zircon-type HfSiO4; r²SCAN; dE_g/dT due to thermal expansion at room temperature: -0.05 meV/K; zero-point lattice expansion (ZPLE) contribution to the band gap ZPR: -33 meV; implicit (lattice dilation) shift of Eg at room temperature from its static-lattice value: -40 meV
BaCuSi2P3 (P21/m); r²SCAN; dE_g/dT at room temperature: -0.14 meV/K; energy gap shift due to zero-point motion: -51 meV; band gap renormalization at room temperature: -77 meV; thermal shift of the energy gap on going from 0 to 300 K: -26 meV; mean optical dielectric constant: 9.50
half-Heusler TiRhSb (F-43m); r²SCAN; dE_g/dT at room temperature: -0.20 meV/K; energy gap shift due to zero-point motion: -40 meV; band gap renormalization at room temperature: -79 meV; thermal shift of the energy gap on going from 0 to 300 K: -39 meV; mean optical dielectric constant: 17.30
YOF (P2_1/c, no. 14); r²SCAN; phonon-induced slope of Eg(T) at room temperature without thermal expansion: -1.02 meV/K; constant-volume zero-point band-gap renormalisation: -571 meV; explicit electron-phonon contribution to the Eg shift at room temperature (zero-point plus thermal): -740 meV
ScAlO3 perovskite (Pnma); r²SCAN; dE_g/dT at room temperature: -0.59 meV/K; energy gap shift due to zero-point motion: -682 meV; band gap renormalization at room temperature: -764 meV; thermal shift of the energy gap on going from 0 to 300 K: -82 meV; mean optical dielectric constant: 4.10
sulvanite NbCu3Te4; r²SCAN; dE_g/dT due to thermal expansion at room temperature: 0.06 meV/K; zero-point lattice expansion (ZPLE) contribution to the band gap ZPR: 6 meV; implicit (lattice dilation) shift of Eg at room temperature from its static-lattice value: 20 meV
BaSi(PO4)2 (C2/m); r²SCAN; dE_g/dT at room temperature: -1.08 meV/K; energy gap shift due to zero-point motion: -682 meV; band gap renormalization at room temperature: -879 meV; thermal shift of the energy gap on going from 0 to 300 K: -197 meV; mean optical dielectric constant: 2.70
HfLi2F6 (P-31m, no. 162); r²SCAN; phonon-induced slope of Eg(T) at room temperature without thermal expansion: -2.12 meV/K; constant-volume zero-point band-gap renormalisation: -1398 meV; explicit electron-phonon contribution to the Eg shift at room temperature (zero-point plus thermal): -1717 meV
wurtz-stannite SnCdAg2S4; r²SCAN; phonon-induced slope of Eg(T) at room temperature without thermal expansion: -0.10 meV/K; constant-volume zero-point band-gap renormalisation: -69 meV; explicit electron-phonon contribution to the Eg shift at room temperature (zero-point plus thermal): -74 meV
InCuTeS (Cc, no. 9); r²SCAN; dE_g/dT at room temperature: -0.19 meV/K; energy gap shift due to zero-point motion: -42 meV; band gap renormalization at room temperature: -80 meV; thermal shift of the energy gap on going from 0 to 300 K: -38 meV; mean optical dielectric constant: 10.60
SnO (Pmn2_1, no. 31); r²SCAN; phonon-induced slope of Eg(T) at room temperature without thermal expansion: -0.59 meV/K; constant-volume zero-point band-gap renormalisation: -148 meV; explicit electron-phonon contribution to the Eg shift at room temperature (zero-point plus thermal): -281 meV
Mo3WS8 (P-6m2, no. 187); r²SCAN; phonon-induced slope of Eg(T) at room temperature without thermal expansion: -0.19 meV/K; constant-volume zero-point band-gap renormalisation: -44 meV; explicit electron-phonon contribution to the Eg shift at room temperature (zero-point plus thermal): -76 meV